## Ba2GaSe4 in P21/c
r²SCAN-L results
ΔEf: -1.61 eV atom⁻¹